Simulation summary

Calculations on tetragonal SrCaLa<sub>2</sub>Ir in #123 with DFT (r2SCAN) yield a density of states at the Fermi energy including spin-orbit interaction of 0.62 per eV per atom.

With DFT (r2SCAN), we obtain for Sc2RuAuC in P4/mmm a density of states at the Fermi energy including spin-orbit interaction of 0.57 per eV per atom.

With DFT (r2SCAN), we obtain for tetragonal MnRh<sub>12</sub>Ir<sub>3</sub> in #123 a density of states at the Fermi energy including spin-orbit interaction of 1.08 per eV per atom and a cohesive energy with SOC of 5.41 eV per atom.

With DFT (r2SCAN), we obtain for orthorhombic Au<sub>4</sub>Zn<sub>8</sub>Ga in #25 a density of states at the Fermi energy including spin-orbit interaction of 0.27 per eV per atom.

Calculations on trigonal Ba<sub>3</sub>InTe<sub>2</sub>O<sub>9</sub> in #164 with DFT (r2SCAN) yield a density of states at the Fermi energy including spin-orbit interaction of 0.19 per eV per atom.

With DFT (r2SCAN), we obtain for V4W3Mo4 in C2/m a density of states at the Fermi energy including spin-orbit interaction of 0.52 per eV per atom.

With r2SCAN+rVV10, we obtain for Gd5CuBi3 in P63/mcm a density of states at the Fermi energy including spin-orbit interaction of 0.36 per eV per atom.

Calculations on tetragonal CaEu<sub>2</sub>UN<sub>4</sub> in #139 with DFT (r2SCAN) yield a density of states at the Fermi energy including spin-orbit interaction of 1.30 per eV per atom.

Calculations on cubic Ca<sub>2</sub>HgSn in #225 with DFT (r2SCAN) yield a density of states at the Fermi energy including spin-orbit interaction of 0.03 per eV per atom.

With DFT (r2SCAN), we obtain for TiVW6 in P4/mmm a density of states at the Fermi energy including spin-orbit interaction of 0.52 per eV per atom and a cohesive energy with SOC of 6.92 eV per atom.

Calculations on tetragonal Zr<sub>2</sub>CoNiSb<sub>2</sub> in #122 with DFT (r2SCAN) yield a density of states at the Fermi energy including spin-orbit interaction of 0.49 per eV per atom.

With DFT (r2SCAN), we obtain for monoclinic Sc<sub>4</sub>Rh<sub>2</sub>Pt<sub>3</sub> in #12 a density of states at the Fermi energy including spin-orbit interaction of 0.41 per eV per atom and a cohesive energy with SOC of 5.74 eV per atom.